monoclinic K3NaCu2As2 (Pm, #6) | HSE | mean Na–neighbor distance (15 nearest neighbors) 3.608 Å | mean K–neighbor distance (15 nearest neighbors) 3.623 Å